- ordered GaP$_{0.5}$As$_{0.5}$ (P$\bar{4}$m2), strained +0.75% in shear between [110] and [001]: DFT (PBE) softest optical mode frequency at q = 0 (negative if unstable) 70.05 1/cm
- face-centered cubic Tl, strained +1.5% in shear between [001] and [110]: MACE-MPA-0 (machine-learned potential) E$_{strain}$ 0.171 meV/atom, τ 0.117 GPa
- In$_2$CTe (R$\bar{3}$m): PET-OMAD-S (machine-learned potential) C44 24.44 GPa, ν$_H$ 0.337, polycrystalline longitudinal sound velocity 3.937 km/s, polycrystalline shear wave velocity 1.954 km/s, θ$_D$ from elastic constants 240.9 K
- MnCoGe (P6$_3$/mmc): DFT (PBEsol) magnetic moment per atom 0.9 μB/atom; vs measured: saturation moment per atom = 0.92 μB (Ni2In type, approximate)
- TiPt$_3$SSe$_7$ (Pm), 3 GPa: DFT (PBE) (remark: doubtful) D(E) averaged from about 0.4 eV below to about 0.4 eV above E$_F$ 0.251 states/eV per atom
- BaSrHf2O6 (Fm-3m): DFT-LDA hole effective mass (harmonic mean over directions) 1.219 m_e
- Ga$_2$AlSbAs$_2$ (I$\bar{4}$m2): DFT (PBEsol) mass per unit volume 4.931 g/cm^3, average distance from each atom to its closest neighbor 2.499 Å, a 4.124 Å, lattice parameter c 17.35 Å, mean bond length between the Sb site and its 4 nearest neighbours 2.599 Å
- ordered WS$_{0.75}$Se$_{1.25}$ (P3m1), under biaxial strain of -2% in the (0001) plane: HSE06@PBE calculated energy gap 1.2 eV
- BaAl$_2$SnO$_6$ (R32), 7.5 GPa: rigid-ion Morse (force field) cell volume per atom 11 Å³/atom
- ordered CdSe$_{0.875}$Te$_{0.125}$ (C2/m): rev-vdW-DF2 (remark: doubtful: it includes the strain energy of another functional's geometry) formation enthalpy -0.5 eV atom⁻¹
- TiWCN (R3m): MS2 calculated energy gap 0.0 eV
- PbSiAs$_2$ (R3m): DFT (PBE) cell volume per atom 29 Å³/atom
- GeSi5N8 (Pm), -2% biaxial strain in the (001) plane: GFN1-xTB (tight binding) hole effective mass (harmonic mean over directions) 1.923 m_e, E$_{strain}$ 9.485 meV/atom, avg. in-plane stress (+ = tension) -6.670 GPa
- Ga$_2$AlNAs$_2$ (P3m1): DFT (PBE) C33 177.9 GPa, C44 37.42 GPa
- InAlAsSb (R3m): PBEsol+D3(BJ) formation enthalpy -0.1 eV atom⁻¹
- HfV$_2$H$_4$ (I4$_1$/a), under biaxial strain of -0.5% in the (001) plane: r2SCAN meta-GGA D(E) averaged from about 0.4 eV below to about 0.4 eV above E$_F$ 0.429 states/eV per atom, E$_{strain}$ 0.371 meV/atom, avg. in-plane stress (+ = tension) -1.268 GPa
- Cu2S (Pn-3m): WC electron band mass 0.22 m_e
- Na$_2$CaZrO$_4$ (P$\bar{1}$): MACE-MPA-0+D3(BJ) (machine-learned potential) G$_{VRH}$ 60.17 GPa, Young's modulus (Voigt–Reuss–Hill average) 147.3 GPa, maximum zone-centre phonon frequency ω$_{max}$ of the modelled cell 600.2 1/cm, energy relative to the ordered C2/m structure -11.66 meV/atom
- HfWO4 (P4/mmm), +3% biaxial strain in the (110) plane: PET-MAD-S 1.6 (machine-learned potential) E$_{strain}$ 35.47 meV/atom, avg. in-plane stress (+ = tension) 17.75 GPa
- ZnTiO$_3$ (Pna2$_1$): DFT (PBE) (remark: doubtful) minimum distance from Zn to its nearest neighbors 1.995 Å, maximum distance from Zn to its first-shell neighbors 2.139 Å
- HgSnSe$_3$ (P3m1), [11$\bar{2}$0] axis strained uniaxially by +3.6%: r2SCAN+D3(BJ) D(E) averaged from about 0.2 eV below to about 0.2 eV above E$_F$ 0.443 states/eV per atom
- CoSnF$_6$ (Fm$\bar{3}$m): DFT (PBEsol) formation enthalpy -2.1 eV atom⁻¹
- MnZnGeO$_4$ (Pnma): PBE+U a 10.86 Å, lattice constant b 6.270 Å, lattice parameter c 5.037 Å
- cubic BaCl$_2$ (Fm$\bar{3}$m), [001] axis strained uniaxially by +1.5%: PBE+D3(BJ) electron band mass 0.36 m_e
- PbSiBi$_2$ (P3m1): DFT (PBE) mass per unit volume 9.062 g/cm^3, average distance from each atom to its closest neighbor 3.020 Å, a 3.847 Å, lattice parameter c 9.340 Å, mean bond length between the Si site and its 3 nearest neighbours 2.786 Å
- Fe$_4$CoPt$_2$Ni (Cm), under biaxial strain of -2.25% in the (001) plane: optB88-vdW D(E) averaged from about 0.2 eV below to about 0.2 eV above E$_F$ 0.870 states/eV per atom, near-E$_F$ spin polarization -25.97 %, largest atomic spin magnetic moment 2.636 μ_B
- AuZn$_3$ (Pm$\bar{3}$m), using the AuCu$_3$ cell parameters: DFT (PBEsol) compression modulus 227 GPa
- K$_4$TiSe$_4$ (P$\bar{4}$3m): DFT-LDA cell volume per atom 30 Å³/atom
- Sr$_2$TiNbO$_6$ (I4/m): SevenNet-0 (machine-learned potential) (remark: without LO-TO splitting) highest-frequency Γ mode without LO–TO splitting 670 1/cm
- Sc$_3$Ti$_2$N$_3$O$_4$ (I$\bar{4}$m2): r2SCAN meta-GGA mass per unit volume 4.100 g/cm^3, average distance from each atom to its closest neighbor 1.984 Å, a 3.799 Å, lattice parameter c 18.90 Å, mean bond length between the Ti site and its 5 nearest neighbours 1.923 Å
- HfSi (Cmmm): DFT (PBEsol) mass per unit volume 10.13 g/cm^3, average distance from each atom to its closest neighbor 2.720 Å, a 3.868 Å, lattice constant b 4.580 Å, lattice parameter c 3.824 Å, mean bond length between the Hf site and its 12 nearest neighbours 2.900 Å; vs measured: HfSi (FeB type, Pnma): density = 10.27 g/cm³
- Hg$_2$BeTe$_3$ (Imm2): PET-OMat-S (machine-learned potential) (remark: without LO-TO splitting) highest-frequency Γ mode without LO–TO splitting 425 1/cm